Calculated properties

Within r2SCAN meta-GGA, Y4Mg3Ga [P4/mmm] is found to have a nearest-neighbour Y–Ga distance of 3.13 angstrom and a nearest-neighbour Y–Mg distance of 3.26 angstrom. Cu2Zn7 [P-31m] was studied in r2SCAN meta-GGA, where its nearest-neighbour Cu–Zn distance equals 2.61 angstrom and its minimum Zn–Zn interatomic distance equals 2.62 angstrom.